Computed values

| Crystal | System | Method | Remark | Result |
|---|---|---|---|---|
| regular Si-N bond near the interface of nitrided SiO2 on Si(001) | 1.5 Å into the amorphous SiO2 from interface 1, total charge 0, reaction: Si-N + H2 → Si-H + H-N | HISS | one path at one site in one model; may include a change elsewhere in the stack; not checked against measurements | ETS − E(site⁰) − E(H₂, gas) 2.54 eV; FS energy referenced to the separated reactants, neutral site and gas-phase H₂ 0.40 eV |
| regular Si-O bond near the interface of HfO2/SiO2 on Si(001) | 1.7 Å into the amorphous SiO2 from interface 1, the upper (001) face of Si against SiO2, total charge 0, reaction: among the atoms of Si-O + H2, a step that breaks Hf-H and H-H and forms O-H and Si-H | DFT-r2SCAN | one path at one site in one model; a more direct path may be much lower; not checked against measurements | ETS − E(site⁰) − E(H₂, gas) 2.73 eV |
| regular Zn-O bonding site near the all-amorphous interface of Al₂O₃ on InGa₃Zn₂O₈ | 0.5 Å into the amorphous InGa3Zn2O8 from interface 2, total charge 0, reaction: Zn-O + H2 → Zn-H + H-O | RPBE | one path at one site in one model; the H2 is bound to the site; not checked against measurements | ETS − E(site⁰) − E(H₂, gas) 1.78 eV; FS energy referenced to the separated reactants, neutral site and gas-phase H₂ 1.69 eV |
| vacant O site near the boundary between non-crystalline HfO₂ and non-crystalline InGaZnO₄ | 1.5 Å into the amorphous HfO2 from interface 2, total charge 0, reaction: the O vacancy + H2 → 2 H on its cations | RPBE | one path at one site in one model; not checked against measurements | ETS − E(site⁰) − E(H₂, gas) 1.64 eV; FS energy referenced to the separated reactants, neutral site and gas-phase H₂ 0.77 eV |
| O vacancy near the interface of the (001) face of monoclinic HfO₂ on amorphous SiO₂ | 1.5 Å into the monoclinic HfO2 from interface 1, total charge 0, reaction: the O vacancy + H2 → 2 H on its cations | r2SCAN+rVV10 | one path at one site in one model; the H2 is bound to the site; a doubtful saddle; no saddle lies above both ends; not checked against measurements | ETS − E(site⁰) − E(H₂, gas) -0.27 eV |
| O vacancy near the interface of SiO₂ on Si-strained Si₀.₅Ge₀.₅(001) | 0.9 Å into the Si0.5Ge0.5 from interface 1, total charge 0, reaction: Si-Si + H2 → Si-H + H-Si | HISS | one path at one site in one model; not checked against measurements | ETS − E(site⁰) − E(H₂, gas) 1.68 eV; FS energy referenced to the separated reactants, neutral site and gas-phase H₂ -0.67 eV |
| regular Hf-O bonding site near the all-amorphous interface of HfO₂ on InGaZn₄O₇ | 0.9 Å into the amorphous HfO2 from interface 1, total charge 0, reaction: Hf-O + H2 → Hf-H + H-O | r2SCAN+rVV10 | one path at one site in one model; not checked against measurements | ETS − E(site⁰) − E(H₂, gas) 1.16 eV; FS energy referenced to the separated reactants, neutral site and gas-phase H₂ 0.34 eV |
| an O vacancy near the interface of amorphous HfO2 on amorphous In2O3 | 6.5 Å into the amorphous In2O3 from interface 1, total charge 0, reaction: the O vacancy + H2 → 2 H on its cations | HISS | one path at one site in one model; an end point may not be fully relaxed; more than one step, with one saddle converged; not checked against measurements | ETS − E(site⁰) − E(H₂, gas) 1.19 eV |
| a regular Si-O bond near the interface of SiO2 on the polar faces of GaN | 1.3 Å into the amorphous SiO2 from interface 1, the Ga face, (0001), of GaN against SiO2, total charge 0, reaction: among the atoms of Si-O + H2, a step that breaks Ga-O and H-H and forms Ga-H and O-H | HISS | one path at one site in one model; a more direct path may be much lower; not checked against measurements | ETS − E(site⁰) − E(H₂, gas) 2.73 eV |
| regular Zn-O bonding site near the all-amorphous interface of Al₂O₃ on In₃GaZn₂O₈ | 0.6 Å into the amorphous In3GaZn2O8 from interface 2, total charge 0, reaction: Zn-O + H2 → Zn-H + H-O | RPBE | one path at one site in one model; may include a change elsewhere in the stack; not checked against measurements | ETS − E(site⁰) − E(H₂, gas) 2.25 eV; FS energy referenced to the separated reactants, neutral site and gas-phase H₂ 1.27 eV |
| regular Si-Si bond near the SiO₂/Si₀.₇₅Ge₀.₂₅(001) interface with Si₀.₇₅Ge₀.₂₅ strained to Si | 1.6 Å into the Si0.75Ge0.25 from interface 1, total charge 0, reaction: Si-Si + H2 → Si-H + H-Si | HISS | one path at one site in one model; not checked against measurements | ETS − E(site⁰) − E(H₂, gas) 2.68 eV; FS energy referenced to the separated reactants, neutral site and gas-phase H₂ 0.75 eV |
| O vacancy close to the Ge(001)/Al₂O₃ interface | 0.4 Å into the amorphous Al2O3 from interface 1, the upper (001) face of Ge against Al2O3, total charge 0, reaction: among the atoms of the O vacancy + H2, a step that breaks Ge-H, Ge-H and Al-O and forms Ge-H, Ge-H, Ge-O, O-Al, Al-O and Al-H | r2SCAN+rVV10 | one path at one site in one model; a more direct path may be much lower; not checked against measurements | ETS − E(site⁰) − E(H₂, gas) 1.55 eV |
| S vacancy near the interface of amorphous SiO₂ on single-layer MoS₂ | 1.5 Å into the monolayer MoS2 from interface 1, total charge 0, reaction: the S vacancy + H2 → 2 H on its cations | HSE06+D3(BJ) | one path at one site in one model; a higher saddle may be missing; a lower spin state wasn't relaxed; not checked against measurements | ETS − E(site⁰) − E(H₂, gas) 0.50 eV |
| vacant O site near the boundary between non-crystalline ZrO₂ and non-crystalline SiO₂ | 0.3 Å into the amorphous ZrO2 from interface 1, total charge 0, reaction: the O vacancy + H2 → 2 H on its cations | DFT-HSE06 | one path at one site in one model; the H2 is bound to the site; not checked against measurements | ETS − E(site⁰) − E(H₂, gas) 0.70 eV; FS energy referenced to the separated reactants, neutral site and gas-phase H₂ -0.61 eV |
| vacant O site near the interface of amorphous Al₂O₃ on bixbyite-phase In₂O₃(001) | 4.7 Å into the bixbyite In2O3 from interface 1, total charge 0, reaction: the O vacancy + H2 → 2 H on its cations | HISS | one path at one site in one model; an end point may not be fully relaxed; not checked against measurements | ETS − E(site⁰) − E(H₂, gas) 1.74 eV; FS energy referenced to the separated reactants, neutral site and gas-phase H₂ 0.11 eV |
| O vacancy close to the Si(001)/Si₄O₅N₂ interface | 0.8 Å into the amorphous Si4O5N2 from interface 1, total charge 0, reaction: among the atoms of Si-Si + H2, a step that breaks H-H and forms Si-H and Si-H | DFT-HSE06 | one path at one site in one model; a more direct path may be much lower; not checked against measurements | ETS − E(site⁰) − E(H₂, gas) 1.14 eV |
| regular In–O bond near the a-SiO₂/a-InGaZnO₄ interface (model 2) | 0.4 Å into the amorphous SiO2 from interface 1, total charge 0, reaction: among the atoms of In-O + H2, a step that breaks H-H and forms In-H and O-H | HISS | one path at one site in one model; a more direct path may be much lower; not checked against measurements | ETS − E(site⁰) − E(H₂, gas) 1.82 eV |
| regular Al-O bond near the interface of amorphous Al2O3 on β-Ga2O3(-201) | 1.7 Å into the amorphous Al2O3 from interface 1, total charge 0, reaction: among the atoms of Al-O + H2, a step that breaks Al-O and forms Al-H | r2SCAN+rVV10 | one path at one site in one model; a more direct path may be much lower; an end point may not be fully relaxed; not checked against measurements | ETS − E(site⁰) − E(H₂, gas) 2.46 eV |
| O vacancy near the interface of SiO2 on relaxed Si0.25Ge0.75(001) | 0.1 Å into the Si0.25Ge0.75 from interface 1, total charge 0, reaction: Si-Si + H2 → Si-H + H-Si | r2SCAN+rVV10 | one path at one site in one model; not checked against measurements | ETS − E(site⁰) − E(H₂, gas) 2.12 eV; FS energy referenced to the separated reactants, neutral site and gas-phase H₂ 0.45 eV |
| a regular Si-N bond near the interface of nitrided SiO2 on the polar faces of 4H-SiC | 0.3 Å into the amorphous SiO2 from interface 1, the Si face, (0001), of 4H-SiC against nitrided SiO2, total charge 0, reaction: Si-N + H2 → Si-H + H-N | RPBE | one path at one site in one model; more than one step, with one saddle converged; not checked against measurements | ETS − E(site⁰) − E(H₂, gas) 2.63 eV |
| regular Hf-O bond near the interface of HfO2 on Si(001) | 1.7 Å into the amorphous HfO2 from interface 1, the upper (001) face of Si against HfO2, total charge 0, reaction: among the atoms of Hf-O + H2, a step that breaks Si-O and H-H and forms Si-H, O-Hf and O-H | r2SCAN+rVV10 | one path at one site in one model; a more direct path may be much lower; an end point may not be fully relaxed; more than one step, with one saddle converged; not checked against measurements | ETS − E(site⁰) − E(H₂, gas) 2.48 eV |
| regular B-N bond near the interface of h-BN on monolayer WSe2 | 1.9 Å into the h-BN from interface 1, total charge 0, reaction: among the atoms of B-N + H2, a step that breaks H-H and forms B-H and N-H | HISS | one path at one site in one model; a more direct path may be much lower; may include a change elsewhere in the stack; not checked against measurements | ETS − E(site⁰) − E(H₂, gas) 3.29 eV |
| a regular Si-Ge bond near the interface of SiO2 on Ge(001) | 0.2 Å into the amorphous SiO2 from interface 2, total charge 0, reaction: Si-Ge + H2 → Si-H + H-Ge | RPBE | one path at one site in one model; not checked against measurements | ETS − E(site⁰) − E(H₂, gas) 2.38 eV; FS energy referenced to the separated reactants, neutral site and gas-phase H₂ 1.33 eV |
| vacant O site near the boundary between non-crystalline Al₂O₃ and non-crystalline InGaZnO₄ | 0.4 Å into the amorphous Al2O3 from interface 2, total charge 0, reaction: the O vacancy + H2 → 2 H on its cations | HISS | one path at one site in one model; the H2 is bound to the site; not checked against measurements | ETS − E(site⁰) − E(H₂, gas) 1.36 eV; FS energy referenced to the separated reactants, neutral site and gas-phase H₂ 0.30 eV |